Ni$_{5}$Se$_{8}$ (space group F-43m)
functional: r2SCAN+rVV10
net moment: 0.00 μB/atom

Ag$_{16}$Hg$_{7}$Sn$_{8}$VSe$_{32}$ (space group P1)
functional: r2SCAN+rVV10
remark: the magnetic order is undecided
net moment: 0.05 μB/atom

AgCd$_{2}$GaSe$_{2}$S$_{2}$ (space group Fmm2)
functional: r2SCAN+rVV10
net moment: 0.00 μB/atom

Ca$_{23}$Ge$_{4}$TeO$_{32}$ (space group Amm2)
functional: r2SCAN
net moment: 0.00 μB/atom

Sc5Ga2Sb (space group Cmcm)
functional: r2SCAN+rVV10
net moment: 0.00 μB/atom

LaNiO$_{3}$ (space group Pnma)
functional: r2SCAN
net moment: 0.20 μB/atom

Mn2TiTe4 (space group C2/m)
functional: r2SCAN+rVV10
remark: the magnetic order is undecided
net moment: 1.43 μB/atom

ZrSnO$_{4}$ (space group Cmmm)
functional: HSE06
net moment: 0.00 μB/atom